Simulation summary

Task: estimate the r²SCAN+rVV10 result for PbCdSnCl6 [P42nm, no. 102].
Answer: Sn 5s-band center vs. VBM (occupied states) -4.36 eV, number of electrons in occupied 5p states per Sn atom 1.3, number of electrons in occupied 3p states per Cl atom 5.5 and Cl 3p-band center vs. VBM (occupied states) -2.47 eV

Q: What does r²SCAN+rVV10 give for Rb2Li2CeSe4 [C2/m, no. 12]?
A: The mean Bader effective charge QB of Rb is 0.80 e, the mean Bader effective charge QB of Li is 0.87 e, the mean Bader effective charge QB of Ce is 1.85 e and the mean Bader effective charge QB of Se is -1.30 e.

Q: What does r2SCAN meta-GGA give for SrTa2O6 [P-31m, no. 162]?
A: The effective mass of holes in the a–b plane is 3.6 m0 and the mh* along c is 2.1 m0.

Task: estimate the r2SCAN meta-GGA result for SrCrTeO6 [P312].
Answer: avg. spin mag. moment per Cr (own + induced) 1.98 μ_B

Task: estimate the r2SCAN meta-GGA result for Li2InNpO6 [R3].
Answer: E_above_hull 77 meV per atom, E_coh 5.03 eV atom⁻¹, ρ 6.61 g/cm3 and heat of formation with spin-orbit effects included -2.374 eV atom⁻¹

Q: What does r2SCAN meta-GGA give for ZrTiPdAu [P4mm]?
A: The E_form is -0.6 eV atom⁻¹.

Task: estimate the r2SCAN meta-GGA result for Fe2GaSi [Pm-3m, no. 221].
Answer: ⟨V_Bader⟩(Fe) 11.2 Å3, ⟨V_Bader⟩(Ga) 10.8 Å3 and ⟨V_Bader⟩(Si) 10.3 Å3

Task: estimate the r2SCAN meta-GGA result for CaMg2Zn9 [R-3m, no. 166].
Answer: density of states at the Fermi level 0.27 per eV per atom

Q: What does r2SCAN meta-GGA give for Y2Ni4Sn3 [Cmce, no. 64]?
A: The bandwidth of hyperbolic dispersion is 0.00 eV and the mean interband ε″ (800–2500 nm) is 39.

Q: What does r²SCAN+rVV10 give for LiAgOsBr6 [P-31c, no. 163]?
A: The abs(m_spin) on Os (SOC) is 1.06 μ_B.

Task: estimate the r²SCAN+U result for Sr3YFe2O9 [P-3m1, no. 164].
Answer: elastic tensor component C11 239 GPa, elastic tensor component C12 97.5 GPa, elastic tensor component C13 88.8 GPa, elastic tensor component C33 182 GPa, elastic tensor component C44 78.2 GPa and elastic tensor component C14 7.3 GPa

Task: estimate the r2SCAN meta-GGA result for RbYTe2O8 [C2/c, no. 15].
Answer: number of electrons in occupied 5p states per Te atom 1.3, Te 5p-band center vs. VBM (occupied states) -5.19 eV, number of electrons in occupied 2p states per O atom 5.0 and O 2p-band center vs. VBM (occupied states) -2.11 eV

Task: estimate the r2SCAN meta-GGA result for Hf3TaC2As2 [P3m1, no. 156].
Answer: ratio of absorption cross-section to particle volume for a small sphere suspended in water at wavelengths of 400 to 700 nm 15 μm²/μm³ and ratio of absorption cross-section to particle volume for a small sphere suspended in water at wavelengths of 700 to 1350 nm 5.6 μm²/μm³

Task: estimate the r²SCAN+rVV10 result for Ba8As5Te [I-4, no. 82].
Answer: elastic tensor component C11 65.9 GPa, elastic tensor component C12 16.8 GPa, elastic tensor component C13 17.5 GPa, elastic tensor component C33 70.0 GPa, elastic tensor component C44 14.5 GPa and elastic tensor component C66 13.8 GPa

Q: What does r²SCAN+U give for Fe2Ge3O8 [C2/m, no. 12]?
A: The average electron effective mass is 0.35 m0.

Task: estimate the r2SCAN meta-GGA result for ScAlWO6 [P-31c, no. 163].
Answer: distance between the nearest aluminum and oxygen atoms 1.90 Å, distance between the nearest tungsten and oxygen atoms 1.92 Å and distance between the nearest scandium and oxygen atoms 2.14 Å